gallium niobate (GaNbO$_{4}$) [#216]
functional: SevenNet-0 (machine-learned potential)
G$_{H}$: 15.21 GPa
Hill Young's modulus E$_{H}$: 42.96 GPa
elastic constant C$_{11}$: 93.84 GPa
elastic constant C$_{12}$: 75.13 GPa
elastic constant C$_{44}$: 21.07 GPa
isotropic Poisson ratio (VRH): 0.412

Ti$_{2}$ZrHfN$_{4}$ [#139]
functional: PET-OMAD-S (machine-learned potential)
G$_{H}$: 153.5 GPa
Hill Young's modulus E$_{H}$: 386.5 GPa
elastic constant C$_{11}$: 573.1 GPa
elastic constant C$_{12}$: 116.3 GPa
elastic constant C$_{13}$: 111.7 GPa
elastic constant C$_{33}$: 581.1 GPa

HfSc$_{2}$SrO$_{6}$ [#164]
functional: PET-OMat-S (machine-learned potential)
G$_{H}$: 51.49 GPa
Hill Young's modulus E$_{H}$: 137.8 GPa
elastic constant C$_{11}$: 199.0 GPa
elastic constant C$_{12}$: 99.17 GPa
elastic constant C$_{13}$: 111.0 GPa
elastic constant C$_{33}$: 241.3 GPa

Hg3ZnSe4 [I-42m]
functional: PET-MAD-S 1.6 (machine-learned potential)
G$_{H}$: 16.75 GPa
Hill Young's modulus E$_{H}$: 45.21 GPa
elastic constant C$_{11}$: 62.90 GPa
elastic constant C$_{12}$: 43.72 GPa
elastic constant C$_{13}$: 43.76 GPa
elastic constant C$_{33}$: 62.41 GPa

ZnCd$_{2}$BeTe$_{4}$ [#160]
functional: PET-MAD-S 1.6 (machine-learned potential)
G$_{H}$: 18.91 GPa
Hill Young's modulus E$_{H}$: 49.52 GPa
elastic constant C$_{11}$: 68.83 GPa
elastic constant C$_{12}$: 28.69 GPa
elastic constant C$_{13}$: 26.83 GPa
elastic constant C$_{33}$: 89.23 GPa

Co$_{4}$La$_{2}$AsP$_{3}$ [#38]
functional: MACE-MPA-0 (machine-learned potential)
G$_{H}$: 42.13 GPa
Hill Young's modulus E$_{H}$: 112.0 GPa
isotropic Poisson ratio (VRH): 0.329
longitudinal wave speed c$_{L}$ in a polycrystal: 4.880 km s⁻¹
polycrystalline transverse sound velocity: 2.465 km s⁻¹
Debye temperature (elastic): 324.4 K

RuGe$_{2}$Al$_{6}$ [#189]
functional: PET-OMat-S (machine-learned potential)
G$_{H}$: 21.08 GPa
Hill Young's modulus E$_{H}$: 58.24 GPa
elastic constant C$_{11}$: 125.3 GPa
elastic constant C$_{12}$: 88.90 GPa
elastic constant C$_{13}$: 52.80 GPa
elastic constant C$_{33}$: 109.8 GPa

AlCu$_{2}$Ti [#216]
functional: SevenNet-0 (machine-learned potential)
G$_{H}$: 19.53 GPa
Hill Young's modulus E$_{H}$: 55.94 GPa
elastic constant C$_{11}$: 143.0 GPa
elastic constant C$_{12}$: 135.6 GPa
elastic constant C$_{44}$: 48.67 GPa
isotropic Poisson ratio (VRH): 0.432

PdScF$_{6}$ [#2]
functional: PET-OMat-S (machine-learned potential)
G$_{H}$: 21.60 GPa
Hill Young's modulus E$_{H}$: 47.89 GPa
isotropic Poisson ratio (VRH): 0.109
longitudinal wave speed c$_{L}$ in a polycrystal: 3.621 km s⁻¹
polycrystalline transverse sound velocity: 2.399 km s⁻¹
Debye temperature (elastic): 319.1 K

CaMgTe$_{2}$ [#123]
functional: PET-OMat-S (machine-learned potential)
G$_{H}$: 25.38 GPa
Hill Young's modulus E$_{H}$: 63.26 GPa
elastic constant C$_{11}$: 74.59 GPa
elastic constant C$_{12}$: 30.81 GPa
elastic constant C$_{13}$: 19.25 GPa
elastic constant C$_{33}$: 86.34 GPa

Hg$_{4}$S$_{3}$Se [#139]
functional: PET-MAD-S 1.6 (machine-learned potential)
G$_{H}$: 16.91 GPa
Hill Young's modulus E$_{H}$: 46.85 GPa
elastic constant C$_{11}$: 79.42 GPa
elastic constant C$_{12}$: 61.15 GPa
elastic constant C$_{13}$: 61.37 GPa
elastic constant C$_{33}$: 89.22 GPa

lanthanum oxytelluride (La$_{2}$O$_{2}$Te) [#164]
functional: SevenNet-l3i5 (machine-learned potential)
G$_{H}$: 33.46 GPa
Hill Young's modulus E$_{H}$: 86.20 GPa
elastic constant C$_{11}$: 109.4 GPa
elastic constant C$_{12}$: 48.06 GPa
elastic constant C$_{13}$: 45.59 GPa
elastic constant C$_{33}$: 112.5 GPa